Simulation summary

| Compound | Case | Method | Remark | Result |
|---|---|---|---|---|
| Pt(acac)2 + H → Pt(acac) + H(acac) (all species adsorbed on Pt(111)) | Hacac: acetylacetone (enol), acac: acetylacetonate | RPBE//rev-vdW-DF2 | this method puts whole depositions too far uphill | energy change of the surface reaction, each species adsorbed on its own -0.61 eV |
| reaction Zr(N(CH3)2)4* + H* → Zr(N(CH3)2)3* + HN(CH3)2* on Al-terminated D023-ZrAl3(110) | - | rev-vdW-DF2 | this method puts whole depositions too far uphill | energy change of the surface reaction, each species adsorbed on its own -0.47 eV |
| *CH₃CH₂I → *C₂H₅ + *I on Ru(0001) predosed with iodine to 4.9 atoms nm⁻² | periodic surface cell of 1.02 square nanometres | r2SCAN+rVV10//rev-vdW-DF2 | not checked against measurements | energy change of the surface reaction, each species adsorbed on its own -0.65 eV |
| CHCHO(ads) → CHCO(ads) + H(ads) on the Rh(100) surface | - | optB88-vdW//rev-vdW-DF2 | not checked against measurements | energy change of the surface reaction, each species adsorbed on its own -0.07 eV |
| otherwise adsorbate-free Si(001)-(2×1) | reaction SiH2Cl* → SiHCl* + H* (decomposition of an adsorbed fragment; the group's H moves to a surface Si atom that is three or more bonds from its site, and its Si atom bonds to a surface Si atom that is two bonds from its site) at the two atoms of one dimer (Ge-SiH2Cl and Ge-Cl), 2.36 nm² simulation cell | r2SCAN+rVV10 | not checked against measurements; the reference surface relaxed to a lower form | ΔE_rxn, product at the best site found -0.92 eV |
| H transfer to the surface (SiH₂I₂* → SiHI₂* + H*) on the Si-terminated Mo₃Si(110) slab with a preadsorbed F layer of 14.8 atoms nm⁻² | periodic surface cell of 1.35 square nanometres | rev-vdW-DF2 | not checked against measurements; the surface itself rearranges; the layer rearranges into a lower form than its reference; an adsorbed state may be short-lived; it may split as it lands; the layer rearranges into a higher form than its reference, and a lower one may exist; the layer has a lower arrangement that the search missed; may include a further rebuilding of the surface | energy change of the surface reaction, each species adsorbed on its own 0.02 eV |
| Si₄₆N₃₂C₂₆H₂₈ model of a-SiCN:H at 21 at% H | reaction Si-H + HBr → Si-Br + H2 of one molecule with one Si-H bond, average of 3 typical bonds | r2SCAN on r2SCAN+rVV10 geometries | the same calculation in r2SCAN+rVV10 missed its lab check on reaction energies; the glass is a bond-switching model; this glass's gap and easiest reactions may be those of defects; many such bonds gave no path | reaction energy (relative to the gas-phase molecule and pristine glass, by-product in the gas phase, negative if exothermic) -0.41 eV |
| surface decomposition of SiCl₃OH* to SiCl₂OH* + Cl* on the Si termination of Mo₅Si₃(110) | - | RPBE//rev-vdW-DF2 | not checked against measurements | energy change of the surface reaction, each species adsorbed on its own -0.96 eV |
| otherwise H-covered Ge(001)-2×1 | reaction F* + H* → HF(g) (recombinative desorption) at facing atoms of two dimer rows (Ge-F and Sn-H), 2.56 nm² cell | rev-vdW-DF2//r2SCAN+rVV10 | not checked against measurements; a state with two lone dangling bonds may have a lower, spin-polarized form | energy of reaction to the separated products 1.54 eV; pre-desorption reaction energy (to adsorbed products) 1.04 eV; desorption energy of the gas-phase product 0.50 eV |
| reaction Ir(CH2CHCHCH2)(Cp)* + O* → Ir(Cp)* + CH2CHCH(CH2)O* on Ir(100) | - | r2SCAN+rVV10//rev-vdW-DF2 | this method puts whole depositions too far uphill | energy change of the surface reaction, each species adsorbed on its own -4.00 eV |
| reaction Ni(CH3C(O)CHC(CH2)O)(acac)* → Ni(acac)* + CH3C(O)CHC(CH2)O* on Al-terminated Ni2Al3(10-11) | acac: acetylacetonate | rev-vdW-DF2 | this method puts whole depositions too far uphill | energy change of the surface reaction, each species adsorbed on its own -2.04 eV |
| AlH(CH₃)₂Cl_ads + Cu_ads → AlH(CH₃)Cl_ads + Cu(CH₃)_ads on the θ-CuAl₂(101) surface terminated by both Al and Cu | - | RPBE//rev-vdW-DF2 | this method puts whole depositions too far uphill; a bond is so stretched that an adsorbate may be little more than its pieces | energy change of the surface reaction, each species adsorbed on its own 0.33 eV |
| amorphous SiO2 with 4.1 OH per nm² | reaction O-H* + O-Al(OH)2* → (O)2Al(OH)* + H2O (condensation; following O-H* + AlMe3 → O-AlMe2* + CH4 and then O-AlMe2* + H2O → O-AlMe(OH)* + CH4 and then O-AlMe(OH)* + H2O → O-Al(OH)2* + CH4; the grafted Al is bonded to one O and one OH of the surface), 1.45 nm² cell | rev-vdW-DF2//r2SCAN+rVV10 | not checked against measurements; one patch of a glass that a learned potential made | ΔE_rxn (to separated products) 1.49 eV; reaction energy, separated-product limit, at the best site found 1.22 eV; energy of reaction to the adsorbed products, without desorption 0.05 eV; E_des of the gas-phase product 1.44 eV |
| reaction CO* → C* + O* on Si/Ti-terminated C54-TiSi2(131) (axes a < b < c) | - | rev-vdW-DF2 | not checked against measurements; the surface itself rearranges | energy change of the surface reaction, each species adsorbed on its own -1.03 eV |
| reaction Al(hfac)(CH3)* → Al(hfac)* + CH3* on Al/Cu-terminated η2-CuAl(001) (axes b < c < a) | hfac: hexafluoroacetylacetonate | rev-vdW-DF2 | this method puts whole depositions too far uphill | energy change of the surface reaction, each species adsorbed on its own 0.64 eV |
| amorphous H₁₂Si₁₀₈ (a-Si:H, 10 at.% H) | reaction Si-H + H2S → Si-SH + H2 of one molecule with one Si-H bond, representative 1.49 Å Si–H bond, attacked Si with 1 H + 3 Si neighbours, leaving H with 1 Si | r2SCAN on r2SCAN+rVV10 geometries | the same calculation in r2SCAN+rVV10 missed its lab check on reaction energies; a learned potential made the glass; some cells of the glass have a lower form | reaction energy (relative to the gas-phase molecule and pristine glass, by-product in the gas phase, negative if exothermic) 0.58 eV |